Calculated properties

formula & space group & method & remark & Pugh's ratio B/G & longitudinal sound velocity v$_L$ [km/s] & S-wave velocity V$_S$ [km/s] & Debye sound velocity v$_D$ [km/s] & Debye temperature T$_D$ [K] & minimal lattice thermal conductivity (k$_{min}$) [W/(m K)] \\
\hline
BaAl$_2$Se$_4$ & No. 66 & r2SCAN+rVV10 & - & 1.71 & 3.75 & 2.15 & 2.39 & 233 & 0.48 \\
Sc$_4$AgAl$_3$ & No. 47 & DFT-r2SCAN & metallic, and in good metals electrons carry most of the heat & 2.05 & 5.91 & 3.21 & 3.58 & 396 & 0.95 \\
FeSi$_{64}$ & No. 215 & DFT-r2SCAN & - & 1.45 & 8.86 & 5.31 & 5.87 & 646 & 1.5 \\
YbSi2 & I41/amd & DFT-r2SCAN & metallic, and in good metals electrons carry most of the heat & 1.69 & 4.33 & 2.49 & 2.77 & 310 & 0.73 \\
BaCe$_2$O$_4$ & No. 62 & r2SCAN+U & - & 2.13 & 4.91 & 2.64 & 2.95 & 338 & 0.84 \\
Ti$_4$AuPN$_2$ & No. 187 & DFT-r2SCAN & metallic, and in good metals electrons carry most of the heat & 1.99 & 6.69 & 3.67 & 4.09 & 522 & 1.4 \\
C$_{10}$H$_{13}$BiCl$_2$O$_2$ & No. 2 & r2SCAN+rVV10 & - & 2.52 & 2.82 & 1.44 & 1.61 & 217 & 0.65 \\
VPd$_5$As & No. 123 & DFT-r2SCAN & metallic, and in good metals electrons carry most of the heat & 2.69 & 5.00 & 2.49 & 2.79 & 334 & 0.89 \\